Simulation summary

With TM, we obtain for monoclinic Pd2SnS6 [C2/m] (remark: doubtful: it includes the strain energy of another functional's geometry) a ΔEf of -0.36 eV atom⁻¹.
With SOGGA, we obtain for RbErS2 [R-3m] (at 4 GPa) a net magnetic moment μ of 0.75 μB per atom.